DFT results

Within r2SCAN ΔSCF, the complex formed by a fluorine atom occupying an oxygen lattice site and a lanthanum atom occupying a hafnium lattice site in hafnium(IV) silicate (I41/amd, #141) (charge 0, atom: Hf with 7 O at 2.06 to 2.34 Å and 1 F at 2.43 Å, 2.4 Å from the defect) (remark: such values missed their lab check, which had only other elements; the frozen core may make Hf's shifts 10 to 20% too large) is found to have a ΔEB(Hf 4f) relative to the perfect crystal of 0.32 eV, an initial-state contribution to the Hf 4f core-level shift relative to the perfect crystal of 0.29 eV and a final-state contribution to the Hf 4f core-level shift relative to the perfect crystal of 0.03 eV.
A Hf atom (bonded to 7 O at 2.05 to 2.60 Å and 1 Cl at 2.52 Å; bonded to the added Cl; 0.8 Å into the orthorhombic Hf0.5Zr0.5O2 from the interface) at an O vacancy with added Cl (charge -1; 0.6 Å into the orthorhombic Hf0.5Zr0.5O2 from the interface) in a stack of Hf0.5Zr0.5O2 (orthorhombic, (100) orientation) on SiO2 (amorphous) was studied in r2SCAN ΔSCF on HSE06 geometries (remark: atoms' shifts narrowly missed their lab check; one small model of the interface; the alloy is an ordered stand-in; the frozen core made Hf's shifts 21% too large in test molecules), where its Hf 4f core-level binding-energy shift relative to the mean line inside the defect-free orthorhombic Hf0.5Zr0.5O2 equals -0.14 eV.
The complex formed by a barium atom occupying a hafnium lattice site and a missing oxygen atom in monoclinic hafnium(IV) oxide (charge -2, on the O site with 3 Hf at 2.04 to 2.14 Å, atom: Hf with 6 O at 2.10 to 2.32 Å, 2.0 Å from the defect) was studied in HSE06 ΔSCF on r2SCAN geometries (remark: such values missed their lab check, which had only other elements; the frozen core may make Hf's shifts 10 to 20% too large), where its ΔEB(Hf 4f) relative to the perfect crystal equals -1.24 eV.